Calculated properties

We ran DFT (r2SCAN) on an isolated Al solute atom in CoIr2 (space group Immm, orthorhombic) and found that its dissolution energy of aluminum is -1.58 eV, its enthalpy of dissolution per Al atom at saturation is 0.49 eV and its lattice volume change per dissolved aluminum atom is -0.8 Å3.

When AsCs2Te3 (space group P21/c, monoclinic) is calculated with hybrid DFT (HSE06), the theoretical band gap Eg is 1.42 eV.